First-principles data

Q: What does TASK give for half-Heusler CuMgBi in F-43m?
A: The theoretical E_g is 0.0 eV.

Q: What does LDA give for NbSn3S2Se6 in P3m1, #156 (using the NbMo3S2Se6 cell parameters)?
A: The D(E) averaged from about 0.4 eV below to about 0.4 eV above E_F is 0.588 states/eV per atom.

Q: What does rVV10 give for PtSeTe in P3m1, #156?
A: The cell volume per atom is 24 Å³ per atom.

Q: What does SevenNet-0 (machine-learned potential) give for intermetallic TiCr3 in Immm, #71 (remark: doubtful: it relaxed to a cell whose proportions differ from the given one's by over 8%; without LO-TO splitting)?
A: The top zone-centre optical mode is 292 cm^-1.